Simulation summary

At the DFT (PBEsol) level, SiCO₄ (space group P1, triclinic) shows an E_form of -1.89 eV atom⁻¹.

According to DFT (PBEsol), CaIrS2O (space group Cmcm) (remark: doubtful: it includes the strain energy of another functional's geometry) has an E_form of -1.16 eV atom⁻¹.

At the HSE06@PBE level, an ultrathin sheet of 2H-WSSe (number of layers: 2) (remark: doubtful) shows an EA of 2.94 eV.

According to DFT (PBEsol), Sn₃SiGe₂ (space group Imm2, orthorhombic) has an E_form of 0.10 eV atom⁻¹.

According to PBE+D3(BJ), the point defect Bi(Se) (site 3 of 3) in ordered NbSe₁.₅Te₀.₅ (space group P3m1, trigonal) (8.33% Bi substitution) has a lattice parameter a of 3.468 Å, a unit-cell parameter c of 12.64 Å, an average bond length at the dopant site (3 nearest neighbors) of 2.963 Å and a ΔV_atom/V_atom of 1.131 %.

According to PBE+D3(BJ), MgAl2S4 (space group R-3m) has a lattice parameter a of 3.668 Å, a unit-cell parameter c of 36.37 Å, a volumetric mass density of 2.428 g/cm^3, an average distance from each atom to its closest neighbor of 2.258 Å and an average spacing between neighboring layers of 12.12 Å.

At the r2SCAN meta-GGA level, the Hf₄CN₃ (0 1 0) surface (space group C2/m, monoclinic) (film 6.4 angstroms in thickness) shows a DOS near EF (about ±0.2 eV) of 0.450 states/eV per atom.

According to DFT (PBE), the point defect Mn(Sc) (site 3 of 3) in ordered In₀.₂₅Sc₀.₇₅N (space group Pmm2, orthorhombic) (biaxial ε∥ = +2% in (001) ∥ {10-10}_hex of the parent lattice, 1 of every 12) has a lattice parameter a of 3.819 Å, a b of 4.669 Å, a unit-cell parameter c of 6.309 Å, an average bond length at the dopant site (5 nearest neighbors) of 2.126 Å and a ΔV_atom/V_atom of -0.663 %.

At the DFT (PBEsol) level, the point defect Fe(Cr) in CrF₃ (space group R3̄c, rhombohedral) (1-in-8 replacement) (remark: doubtful: the moment doesn't fit the electron count, so bands are partly filled on this k-mesh) shows a theoretical maximum gap around the Fermi energy of 0.941 eV and a theoretical ε(lowest unoccupied) − ε(highest occupied) of 0.000 eV.

According to DFT (PBEsol), the InGa₂As₃ (1 0 0) surface (space group Imm2, orthorhombic) (film 4.1 angstroms in thickness) (remark: doubtful: it includes the strain energy of another functional's geometry) has a specific surface energy of 0.51 J/m^2.

According to RPBE, the (110) surface of fcc La (space group Fm-3m) (10.9 Å film) has a DOS near EF (about ±0.2 eV) of 1.389 states/eV per atom.

At the MACE-MPA-0 (machine-learned potential) level, HfZrSiGeO₈ (space group I4̄, tetragonal) shows a G_Hill of 90.69 GPa, a Young's modulus (Voigt–Reuss–Hill average) of 238.8 GPa, an elastic stiffness constant C11 of 389.3 GPa, an elastic stiffness constant C12 of 165.6 GPa, an elastic stiffness constant C13 of 142.1 GPa and an elastic stiffness constant C33 of 298.1 GPa.